Simulation summary

[PBEsol+D3(BJ)] Li2SOH2 (space group Pmn21) (remark: doubtful: it includes the strain energy of another functional's geometry): energy of mixing from LiOH and LiSH in the Ama2 structure = 17.72 meV/atom